Computed values

formula  space group  case  method  remark  result
process H2O2 + Hf(OH)3(OHfF(OH)2) → HfF(OH)2(OOH) + Hf(OH)4 in the aqueous phase  -  non-ionized species at 1 mol·L⁻¹ in pure water, solvent not modeled explicitly  ωB97M-V/SMD//B3LYP-D4  checked against only a few measurements  free energy of reaction ΔGr (T = 25 °C) 3.7 kJ mol⁻¹; Eel(products) − Eel(reactants) 18.0 kJ mol⁻¹
a regular Hf-O bond near the interface of amorphous HfO2 on amorphous In2O3  -  2.0 Å into the amorphous HfO2 from interface 1, total charge 0, reaction: Hf-O + H2 → Hf-H + H-O  HISS  one path at one site in one model; an end point may not be fully relaxed; more than one step, with one saddle converged; the path dips below its end; the products have a lower arrangement; not checked against measurements  Ea,rev 0.43 eV
silicon nitride wet-etch step in which aqueous F⁻ with NH4⁺ breaks the Si-N bond of the model cluster Si(OH)3-NHSiH3  -  associative route in 1 M pre-associated etchant with 3 extra explicit solvent waters  LC-ωPBE-D3(BJ)/SMD//B3LYP-D4  this method missed its lab check; the change with temperature is unreliable; ωB97M-V's Si-N barriers are far below those from measured etch rates  log10 k (Eyring, per bond, k in s⁻¹, 80 °C, 1 M preassociated etchant) 4.8
bare Mo(110)  -  reaction Mo(PhEt)2 → C16H19Mo* + H* (by C-H scission; Mo(PhEt)2 = bis(ethylbenzene)molybdenum) at a full inhibitor layer of (dimethylamino)trimethylsilane (bound by SiMe3(NMe2) → SiC5H14N* + ½ H2; 2.0 per nm²), 1.54 nm² cell  optB88-vdW//r²SCAN+rVV10  not checked against measurements; a structure isn't fully relaxed  energy of the adsorbed products relative to the separated reactants -0.73 eV
gaseous IrF3(OH)  -  name: trifluoro(hydroxo)iridium  ωB97X-D3(BJ)  -  largest angle subtended at Ir by F and O 179 deg
gas-phase dissociation InH3(PMe3)⁺ (in loosely held pieces) → InH3 + PMe3⁺  -  -  ωB97M-V//ωB97X-D3(BJ)  not checked against measurements  ΔE_diss(0 K) 1.70 eV
second transition state in the aqueous cleavage of the Si-O bond of Si(OSiH3)2(OH)-OSiH3 (a cluster model of SiO2) by HO2⁻ (keeping its O-O bond)  -  3 further explicit waters, etchant at 1 mol/L, associative path; at this point: Si-O breaks  B3LYP-D4/C-PCM  -  interatomic distance r(Si-O) for the bond to the departing group 2.421 Å; absolute value of the imaginary frequency 155 cm^-1
free-standing wurtzite (P6_3mc) GaN(0001) slab with 3 cation layers  -  2×2 slab, F⁻ on the positive side and H⁺ on the negative side, each at a coverage of 3 per 35 Å²  one-shot HSE06 on r²SCAN+rVV10 orbitals and geometries  this method missed its lab check; sensitive to the arrangement of H; the k-mesh can miss a band edge  E_vac − E_VBM(bulk) at the positive polar surface 8.03 eV; ionisation energy from the bulk band edge (polarisation's negative face) 4.91 eV
Si  Fd-3m  ordered substitutional alloy with Sn occupying 1/8 of the Si sites, Si7Sn (P-43m), uncharged cell, pure shear stress on (111) along [11-2], other stresses zero  r2SCAN meta-GGA  -  E_strain at shear strain γ = 21% 120.6 meV per atom; E_strain at shear strain γ = 24.5% 154.4 meV per atom; E_strain at shear strain γ = 28% 190.0 meV per atom; E_strain at shear strain γ = 31.5% 226.6 meV per atom; E_strain at shear strain γ = 35% 262.4 meV per atom
TiN(111), with a full layer of O in the places of the next N  -  surface Ti atom (bonded to 3 O and 3 N; 0.9 Å below the surface's top heavy atom; one of 12 alike)  RPBE ΔSCF on r²SCAN+rVV10 geometries  its lab check passed, but had no case like this; an idealized termination; its calibration, in a metal, may not carry over  Ti 2p3/2 core-electron binding energy (CEBE) from EF on a scale anchored to one measured line 455.34 eV
α-Al2O3  R-3c  Cl in an interstitial position, dopant-favourable growth limit, μ_Cl − μ_Cl(elemental) = -1.2 eV  r²SCAN with HSE06 band edges  a lower state may be missing; the guest may have taken a host atom's site; not checked against measurements  defect formation energy ΔHD,q (q = +1, EF = EV) 7.26 eV; defect formation energy ΔHD,q (q = -1, EF = EV) 14.96 eV; defect formation energy at mid-gap 10.90 eV
aqueous [Cu(C6H5O7)(H2O)]²⁻  -  roughly tetrahedral, singlet, ligand bound by 1 alcohol OH and 2 carboxyl O, protonated at coordinated alcohol O; ligand, in any protonation state: citrate  ωB97M-V/SMD//B3LYP-D4 with 12 explicit outer waters  -  total IAO charge on the outer water molecules -0.57 e